Simulation summary

## WGe2 (Pnma)
DFT-r2SCAN results
plasma energy: 1.6 eV
root mean square Fermi speed: 0.38 ×10⁶ m/s
coupling weighted logarithmic mean phonon energy: 21 meV
coupling weighted root mean square phonon energy: 24 meV
lambda times mean square phonon energy: 47 meV²
phonon energy below which half of lambda lies: 24 meV

## SrHgO2 (R-3m)
DFT-r2SCAN results
nearest neighbours (Hg–O): 1.96 Å
nearest neighbours (Sr–O): 2.52 Å

## B4 MgSe
r2SCAN and r2SCAN+rVV10 results
electronic permittivity: 4.24
ionic permittivity: 2.43
refractive index: 2.06
birefringence: 0.024
reflectance below the gap: 0.120
electronic polarisability: 6.45 Å³ per formula unit
observed: MgSe (phase not stated): refractive index 2.42 (at 589 nm); MgSe (rock salt, Fm-3m): electronic permittivity 5.9

## trilayer nickelate La4Ni3O8, T/K = 600
r2SCAN+U results
frequency below which heat is carried (50%): 80 cm-1
frequency below which heat is carried (90%): 384 cm-1

## Li3AmSb2 (P-3m1)
DFT-r2SCAN results
mean on site force constant (Li): 37 N/m
mean on site force constant (Am): 87 N/m
mean on site force constant (Sb): 79 N/m

## TiRhBi (F-43m)
DFT-r2SCAN results
band edge's slope at 300 K (valence edge at a fixed lattice): 0.10 meV/K
band edge's zero point shift (valence edge at a fixed lattice): 17 meV
band edge's shift at 300 K (valence edge at a fixed lattice): 38 meV

## MgFeSiO4 (Pnma), at 300 K
r2SCAN+U results
lattice thermal conductivity within one 100 nm grain (a): 3.0 W/(m K)
lattice thermal conductivity within one 100 nm grain (b): 6.6 W/(m K)
lattice thermal conductivity within one 100 nm grain (c): 6.1 W/(m K)

## CuNb3O8 (P21/c)
DFT-r2SCAN results
hole Frohlich coupling: 4.50
mean longitudinal polar phonon: 66 meV